DFT results

Compound & Symmetry & Method & Result \\
\hline
Ca$_{2}$GaSbN$_{4}$ & Pmn2$_{1}$, orthorhombic & r2SCAN & V/N 15.3 Å3/atom \\
Cd$_{8}$Se$_{7}$S & F$\bar{4}$3m, cubic & HSE06 & bulk modulus calculated with the HSE06 hybrid functional 52 GPa; modulus of rigidity from HSE06 17 GPa; modulus of elasticity (HSE06) 46 GPa \\
Ra$_{2}$GaSbS$_{5}$(210) & Pnma, orthorhombic & r²SCAN+rVV10 & surface formation energy 0.43 J/m² \\
La$_{3}$SbN$_{2}$ & Pmmn, orthorhombic & r²SCAN+rVV10 & E$_{form}$ -1.58 eV/atom \\